Calculated properties

Q: What does rev-vdW-DF2 give for SiH3I adsorbed on the Co/Si-terminated CoSi2(110) surface (remark: this method missed its lab check on binding energies)?
A: The harmonic free energy of adsorption at 10 Pa and 200 °C is -0.21 eV, the harmonic free energy of adsorption at 10 Pa and 300 °C is 0.05 eV and the harmonic free energy of adsorption at 10 Pa and 400 °C is 0.30 eV.

Q: What does RPBE//rev-vdW-DF2 give for CH2CCHNCH2* on Al/Cu-terminated θ-CuAl2(101) (remark: the same calculation in rev-vdW-DF2 missed its lab check on binding energies)?
A: The harmonic free energy of adsorption at 10 Pa and 200 °C is 0.07 eV, the harmonic free energy of adsorption at 10 Pa and 300 °C is 0.39 eV and the harmonic free energy of adsorption at 10 Pa and 400 °C is 0.70 eV.

Q: What does optB88-vdW//rev-vdW-DF2 give for AlH2Cl adsorbed on Al-terminated Ni2Al3(10-11) (remark: the same calculation in rev-vdW-DF2 missed its lab check on binding energies)?
A: The harmonic free energy of adsorption at 10 Pa and 200 °C is -1.08 eV, the harmonic free energy of adsorption at 10 Pa and 300 °C is -0.83 eV and the harmonic free energy of adsorption at 10 Pa and 400 °C is -0.58 eV.

Task: estimate the rev-vdW-DF2 result for SiH2Cl2_ads on rhodium (100) (remark: this method missed its lab check on binding energies; some starts fell apart, so it may be short-lived).
Answer: harmonic free energy of adsorption at 10 Pa and 200 °C 0.52 eV, harmonic free energy of adsorption at 10 Pa and 300 °C 0.75 eV and harmonic free energy of adsorption at 10 Pa and 400 °C 0.98 eV

Task: estimate the rev-vdW-DF2 result for AlH2Cl adsorbed on Al/Cu-terminated η2-CuAl(001) (axes b < c < a) (remark: this method missed its lab check on binding energies).
Answer: harmonic free energy of adsorption at 10 Pa and 200 °C -0.81 eV, harmonic free energy of adsorption at 10 Pa and 300 °C -0.56 eV and harmonic free energy of adsorption at 10 Pa and 400 °C -0.31 eV

Task: estimate the r2SCAN+rVV10//rev-vdW-DF2 result for Ti(CH3)Cl3 on Al-terminated Al3Ti(110) (remark: the same calculation in rev-vdW-DF2 missed its lab check on binding energies).
Answer: harmonic free energy of adsorption at 10 Pa and 200 °C -0.86 eV, harmonic free energy of adsorption at 10 Pa and 300 °C -0.57 eV and harmonic free energy of adsorption at 10 Pa and 400 °C -0.27 eV

Q: What does rev-vdW-DF2 give for CH3CHCHC(CH3)O adsorbed on the Al/Ru-terminated RuAl(110) surface (remark: this method missed its lab check on binding energies)?
A: The harmonic free energy of adsorption at 10 Pa and 200 °C is -0.97 eV, the harmonic free energy of adsorption at 10 Pa and 300 °C is -0.66 eV and the harmonic free energy of adsorption at 10 Pa and 400 °C is -0.36 eV.

Q: What does r2SCAN+rVV10//rev-vdW-DF2 give for the N,N'-dimethylacetamidinate complex Al(Me-amd)(CH3)2 adsorbed on the Al-terminated (100) surface of NiAl (Me-amd: N,N'-dimethylacetamidinate) (remark: the same calculation in rev-vdW-DF2 missed its lab check on binding energies; some starts fell apart, so it may be short-lived)?
A: The harmonic free energy of adsorption at 10 Pa and 200 °C is -1.60 eV, the harmonic free energy of adsorption at 10 Pa and 300 °C is -1.23 eV and the harmonic free energy of adsorption at 10 Pa and 400 °C is -0.87 eV.